Calculated properties

MACE-MPA-0 (machine-learned potential) predicts that Ca6SnSiO2 (I4/mmm) (remark: doubtful: the cell and its end members may not have kept one structure) has a mixing energy relative to Ca3SiO and Ca3SnO in the Pnma structure of 1.809 meV per atom.